Simulation summary

## cubic Cu (copper) (Fm-3m), Mg-C pair (Mg on Cu's site and interstitial C), 108-site cell, d_pair = 3.03 Å, 3 host neighbors in common, CN(C–Cu) = 6
DFT-r2SCAN results
remark: not checked against measurements
binding energy of the complex (positive if association is favoured): 0.139 eV

## one Mo atom on free-standing monolayer 1T-SnS2 with one S vacancy in the upper face
HSE06+rVV10 on r2SCAN+rVV10 geometries results
remark: the same calculation in r2SCAN+rVV10 missed its lab check; may not be converged
E_bind at the most favourable binding site, free-atom reference, positive when bound: 5.51 eV
energy change from an adatom on the pristine sheet to the most stable site: -1.98 eV

## one Sn atom on free-standing monolayer h-BN with a six-atom hole (one ring)
rev-vdW-DF2 on r2SCAN+rVV10 geometries results
remark: the same calculation in r2SCAN+rVV10 missed its lab check
E_bind at the most favourable binding site, free-atom reference, positive when bound: 5.62 eV
transition-state energy for penetration relative to the free atom: -5.59 eV
energy change from an adatom on the pristine sheet to the most stable site: -5.11 eV
relative energy of the pass-through transition state (zero: adatom on pristine sheet): -5.07 eV

## one Cd atom on defect-free freestanding single-layer 1T-PtSe2
HSE06+rVV10 on r2SCAN+rVV10 geometries results
remark: the same calculation in r2SCAN+rVV10 missed its lab check; may not be converged
E_bind at the most favourable binding site, free-atom reference, positive when bound: 0.26 eV
transition-state energy for penetration relative to the free atom: 2.13 eV

## Al adatom on freestanding pristine h-BN monolayer, biaxially stretched by 2%
rev-vdW-DF2 on r2SCAN+rVV10 geometries results
remark: the same calculation in r2SCAN+rVV10 missed its lab check
E_bind at the most favourable binding site, free-atom reference, positive when bound: 0.35 eV
transition-state energy for penetration relative to the free atom: 5.39 eV

## one Au atom on free-standing pristine monolayer 1H-MoTe2
rev-vdW-DF2 on r2SCAN+rVV10 geometries results
remark: the same calculation in r2SCAN+rVV10 missed its lab check
E_bind at the most favourable binding site, free-atom reference, positive when bound: 1.26 eV
transition-state energy for penetration relative to the free atom: 0.98 eV

## one Cu atom on free-standing monolayer 1H-MoTe2 with two Te vacancies, one in each face and as close as they can be
r2SCAN+rVV10 results
remark: this method missed its lab check
E_bind at the most favourable binding site, free-atom reference, positive when bound: 3.14 eV
transition-state energy for penetration relative to the free atom: -2.38 eV
most favorable site energy measured from bulk copper: 0.99 eV
energy relative to bulk Cu at the transition state for passing through: 1.76 eV
energy change from an adatom on the pristine sheet to the most stable site: -1.39 eV
relative energy of the pass-through transition state (zero: adatom on pristine sheet): -0.62 eV

## one K atom on free-standing monolayer 1T-PtSe2 with one Se vacancy in the upper face
HSE06+rVV10 on r2SCAN+rVV10 geometries results
remark: the same calculation in r2SCAN+rVV10 missed its lab check
E_bind at the most favourable binding site, free-atom reference, positive when bound: 2.99 eV
energy change from an adatom on the pristine sheet to the most stable site: -1.06 eV

## single Zr atom on freestanding graphene with a H-terminated four-atom hole (one C and its three neighbours), one H on each of 6 rim atoms
RPBE on r2SCAN+rVV10 geometries results
remark: the same calculation in r2SCAN+rVV10 missed its lab check
E_bind at the most favourable binding site, free-atom reference, positive when bound: 3.18 eV
transition-state energy for penetration relative to the free atom: -2.69 eV
energy change from an adatom on the pristine sheet to the most stable site: -1.79 eV
relative energy of the pass-through transition state (zero: adatom on pristine sheet): -1.31 eV

## Co single atom + 2 V_S2 (adjacent columns) in free-standing 1H-WS2 monolayer
RPBE on r2SCAN+rVV10 geometries results
remark: the same calculation in r2SCAN+rVV10 missed its lab check
E_bind at the most favourable binding site, free-atom reference, positive when bound: 3.02 eV
transition-state energy for penetration relative to the free atom: -1.16 eV
energy change from an adatom on the pristine sheet to the most stable site: -1.31 eV
relative energy of the pass-through transition state (zero: adatom on pristine sheet): 0.55 eV

## single Na adatom on a free-standing pristine 1H-TaS2 monolayer
RPBE on rev-vdW-DF2 geometries results
remark: the same calculation in r2SCAN+rVV10 missed its lab check
E_bind at the most favourable binding site, free-atom reference, positive when bound: 2.70 eV
transition-state energy for penetration relative to the free atom: 2.89 eV

## isolated Al atom on substrate-free 1T-TiS2 single layer with a cross-layer S vacancy pair on nearest-neighbour top and bottom sites
r2SCAN+rVV10 results
remark: this method missed its lab check; the empty opening is metastable
E_bind at the most favourable binding site, free-atom reference, positive when bound: 3.13 eV
transition-state energy for penetration relative to the free atom: -1.78 eV
most favorable site energy measured from bulk aluminum: 0.60 eV
energy relative to bulk Al at the transition state for passing through: 1.95 eV
energy change from an adatom on the pristine sheet to the most stable site: 0.39 eV
relative energy of the pass-through transition state (zero: adatom on pristine sheet): 1.74 eV

## one platinum atom on an unsupported 1T-phase PtS2 monolayer with one sulfur vacancy on the upper side
rev-vdW-DF2 on r2SCAN+rVV10 geometries results
remark: the same calculation in r2SCAN+rVV10 missed its lab check
E_bind at the most favourable binding site, free-atom reference, positive when bound: 5.62 eV
transition-state energy for penetration relative to the free atom: -1.98 eV
energy change from an adatom on the pristine sheet to the most stable site: -2.13 eV
relative energy of the pass-through transition state (zero: adatom on pristine sheet): 1.50 eV

## one manganese atom on an unsupported 1T-phase HfSe2 monolayer with one selenium vacancy on the upper side
rev-vdW-DF2 on r2SCAN+rVV10 geometries results
remark: the same calculation in r2SCAN+rVV10 missed its lab check
E_bind at the most favourable binding site, free-atom reference, positive when bound: 2.42 eV
transition-state energy for penetration relative to the free atom: -1.31 eV
energy change from an adatom on the pristine sheet to the most stable site: -0.12 eV
relative energy of the pass-through transition state (zero: adatom on pristine sheet): 0.99 eV

## tetragonal CuAl2 (copper dialuminide) (I4/mcm), H-O pair (interstitial H and interstitial O), solutes separated by 4.39 Å in a θ-phase supercell of 96 sites, no host atom adjacent to both, 2 Al next to H and 4 Al next to O
PBEsol on rescaled r2SCAN geometries results
remark: not checked against measurements
binding energy of the complex (positive if association is favoured): 0.039 eV

## single In atom on free-standing ML h-BN with an B-rich 5-7 tilt grain boundary (B-B bonds, misorientation 21.8°)
r2SCAN+rVV10 results
remark: this method missed its lab check
E_bind at the most favourable binding site, free-atom reference, positive when bound: 0.78 eV
transition-state energy for penetration relative to the free atom: 6.14 eV
most favorable site energy measured from bulk indium: 1.86 eV
energy relative to bulk In at the transition state for passing through: 8.78 eV
energy change from an adatom on the pristine sheet to the most stable site: -0.46 eV
relative energy of the pass-through transition state (zero: adatom on pristine sheet): 6.46 eV